r²SCAN-L run on BaPdGa intermetallic in P6_3/mmc, no. 194 finished: N(E) within ~0.4 eV of EF = 0.820 states/eV per atom
PBEsol run on VPd2NiGe2 (vanadium palladium nickel germanide) in P2_1/m, no. 11 finished: N(E) within ~0.4 eV of EF = 0.614 states/eV per atom, Hill-averaged shear modulus GH = 50.25 GPa, Young's modulus (Voigt–Reuss–Hill average) = 137.6 GPa, Poisson's ratio from the Hill-averaged bulk and shear moduli = 0.369, polycrystalline longitudinal elastic wave velocity vl = 5.084 km/s, shear sound speed (polycrystalline) = 2.314 km/s
r2SCAN run on Mg4Ga2N (magnesium gallium nitride) in I4_1/amd, no. 141, neutral native nitrogen interstitial, 28-atom host supercell finished: N(E) within ~0.4 eV of EF = 0.185 states/eV per atom
PBEsol run on RhNi3Si2 in Pmc21 finished: N(E) within ~0.4 eV of EF = 0.321 states/eV per atom
PBEsol run on LaMn12 intermetallic in I4/mmm, no. 139, molybdenum-on-manganese substitution (14-fold site), 8.33% Mo doping (remark: doubtful) finished: N(E) within ~0.4 eV of EF = 1.321 states/eV per atom, spin polarization P close to the Fermi level = -3.93 %, total magnetic moment per cell = 3.004 μ_B, max. atomic spin moment ms = 1.263 μ_B
r²SCAN+SOC run on Ag4Al3 intermetallic in R3m, no. 160 (remark: doubtful) finished: N(E) within ~0.4 eV of EF = 0.243 states/eV per atom
r2SCAN run on TaSi2C3 in Cm, no. 8 finished: N(E) within ~0.4 eV of EF = 0.249 states/eV per atom
HISS run on ZrNi4Ga intermetallic in F-43m, no. 216, neutral zirconium vacancy defect, 24-atom host supercell finished: N(E) within ~0.4 eV of EF = 0.490 states/eV per atom
r²SCAN+SOC run on Nb5Ru6Pt intermetallic in C2/m, no. 12, zirconium-on-niobium substitution (site 3 of 3), 1-in-10 replacement finished: N(E) within ~0.4 eV of EF = 0.641 states/eV per atom
OFR2 run on Zr5C3N2 in R-3m finished: N(E) within ~0.4 eV of EF = 0.233 states/eV per atom
BLYP run on titanium monosulphide (TiS) in P-6m2, no. 187 finished: N(E) within ~0.4 eV of EF = 0.409 states/eV per atom
HSE06 run on CoPtNi6 intermetallic in P-6m2, no. 187 (remark: doubtful: the cells may be in different spin or electronic states, so their differences needn't come from the stated change) finished: N(E) within ~0.4 eV of EF = 0.371 states/eV per atom, spin polarization P close to the Fermi level = -39.85 %, max. atomic spin moment ms = 2.314 μ_B
r2SCAN run on Cu10Sn5Te13I2 in P1, no. 1, closely spaced impurity pair (remark: doubtful: the average over energy may be far from the value at the Fermi level itself, and can even change the other way) finished: N(E) within ~0.4 eV of EF = 0.293 states/eV per atom
PBEsol run on Sr2AuCu3Sn4 intermetallic in P-4m2, no. 115, neutral tin vacancy defect (site 1 of 3), 30-atom host supercell finished: N(E) within ~0.4 eV of EF = 0.422 states/eV per atom
r²SCAN+SOC run on HfCu2 intermetallic in P6/mmm, no. 191, gold-on-copper substitution, 1-in-24 replacement finished: N(E) within ~0.4 eV of EF = 0.519 states/eV per atom
HISS run on La2Ag2SiSn in P3m1, no. 156, neutral silver-on-silicon antisite defect, 24-atom host supercell (remark: doubtful: the cells may differ in a second way, such as a distortion that only some of them made, so their differences needn't come from the stated change) finished: N(E) within ~0.4 eV of EF = 0.313 states/eV per atom
MS-PBEl run on MgPd14In intermetallic in P4/mmm, no. 123 finished: N(E) within ~0.4 eV of EF = 1.171 states/eV per atom
r2SCAN run on Ir5Rh2Co7 intermetallic in P3m1, no. 156, platinum-on-cobalt substitution (site 6 of 7), 4.76% Pt doping finished: N(E) within ~0.4 eV of EF = 0.944 states/eV per atom, spin polarization P close to the Fermi level = -26.37 %, total magnetic moment per cell = 47.53 μ_B, max. atomic spin moment ms = 2.105 μ_B
r²SCAN+D3(BJ)-ATM run on V3P in I-4, neutral C interstitial, 32-atom cell finished: N(E) within ~0.4 eV of EF = 0.748 states/eV per atom
LDA run on Ti8SnGeN4O2 in Imm2 finished: N(E) within ~0.4 eV of EF = 0.511 states/eV per atom
r2SCAN run on Fe2Co3Pt5 intermetallic in P4/mmm, no. 123, iridium-on-platinum substitution (site 1 of 3), 20% Ir doping finished: N(E) within ~0.4 eV of EF = 0.713 states/eV per atom, spin polarization P close to the Fermi level = -45.37 %, total magnetic moment per cell = 14.78 μ_B, max. atomic spin moment ms = 3.190 μ_B
r²SCAN+rVV10 run on In5AlAs6 (indium aluminum arsenide) in P-1, no. 2 finished: N(E) within ~0.4 eV of EF = 0.466 states/eV per atom
r2SCAN run on Yb5Sn3 intermetallic in I4/mcm, no. 140 (remark: doubtful) finished: N(E) within ~0.4 eV of EF = 9.114 states/eV per atom
BLYP run on Mn2GeS4 in I4_1/amd, no. 141 finished: N(E) within ~0.4 eV of EF = 0.677 states/eV per atom, spin polarization P close to the Fermi level = -47.24 %, max. atomic spin moment ms = 1.729 μ_B [observed: Mn2GeS4 (orthorhombic, Pnma): ordered moment = 4.7 μB (for Mn, 4.2 K)]
PBEsol run on CaCuO2 (calcium copper oxide) in P4/mmm, no. 123, sulfur-on-oxygen substitution, 1-in-16 replacement finished: N(E) within ~0.4 eV of EF = 0.221 states/eV per atom
r2SCAN run on Pd3Au3In2 in Pmmm finished: N(E) within ~0.4 eV of EF = 0.315 states/eV per atom
PBEsol run on BaMg2Au2 intermetallic in I4/mmm, no. 139, neutral gold vacancy defect, 25-atom host supercell finished: N(E) within ~0.4 eV of EF = 0.524 states/eV per atom
optB88-vdW run on Y6RuIn2 intermetallic in P-62m, no. 189, neutral indium-on-ruthenium antisite defect, 54-atom host supercell finished: N(E) within ~0.4 eV of EF = 1.286 states/eV per atom
PBEsol run on ZrPtAl intermetallic in P-62c, no. 190, neutral xenon in an interstitial position, 36-atom host supercell (remark: doubtful: the average over energy may be far from the value at the Fermi level itself, and can even change the other way) finished: N(E) within ~0.4 eV of EF = 0.464 states/eV per atom
HSE06 run on In3PSb2 in P-3m1, no. 164, neutral phosphorus-on-antimony antisite defect, 24-atom host supercell finished: N(E) within ~0.4 eV of EF = 0.380 states/eV per atom
MS-B86bl run on MgCo4Ga3 intermetallic in R-3m, no. 166 finished: N(E) within ~0.4 eV of EF = 0.342 states/eV per atom
PBEsol run on MnFe2PtNi2 intermetallic in Pmmm, no. 47, neutral platinum vacancy defect, 36-atom host supercell finished: N(E) within ~0.4 eV of EF = 0.974 states/eV per atom, total magnetic moment per cell = 0.000 μ_B, max. atomic spin moment ms = 2.954 μ_B